Crystal; Case; Functional; Remark; Base-10 logarithm of the per-site net rate in s⁻¹ at 150 °C, assuming no competing reactions; Base-10 logarithm of the per-site net rate in s⁻¹ at 250 °C, assuming no competing reactions; Base-10 logarithm of the per-site net rate in s⁻¹ at 350 °C, assuming no competing reactions
amorphous SiO₂ with 4.1 OH/nm²; "reaction O-[C3H9Si]* + Hf(MeCp)2Me(OMe) → O-Hf(MeCp)2(OMe)* + [C3H9Si]Me (Hf(MeCp)2Me(OMe) = methoxo(methyl)bis(methylcyclopentadienyl)hafnium) at a full inhibitor layer of (dimethylamino)trimethylsilane (bound by SiMe3(NMe2) + H* → SiC3H9* + C2H7N; 2.8 per nm²), at a gas pressure of 10 Pa, in a 1.45 nm² simulation cell"; transition-state theory on HSE06-D3(BJ)//r2SCAN+rVV10; "not checked against measurements; from a constrained structure, not a true saddle; one patch of a glass that a learned potential made; the final products' energy is unknown; the slab has a lower form; with estimated vibrations"; -42.2; -34.9; -29.9
NH₂/NH-terminated amorphous Si₃N₄ (4.3 NH₂/nm², 4.3 NH/nm²); "reaction [C6H5S]* + Ru(tmm)(CO)3 → [C6H5S]Ru(tmm)(CO)2* + CO (Ru(tmm)(CO)3 = tricarbonyl(trimethylenemethane)ruthenium) at a full inhibitor layer of benzenethiol (bound by PhSH + NH2* → C6H5S* + NH3; 3.4 per nm²), at a gas pressure of 10 Pa, in a 1.16 nm² simulation cell"; transition-state theory on ωB97M-V//r2SCAN+rVV10; "not checked against measurements; a higher saddle may lie on the way; an unconfirmed saddle; its edge-sharing tetrahedra may be unusually reactive; one patch of a glass that a learned potential made; the slab has a lower form; with estimated vibrations"; -30.0; -24.3; -20.4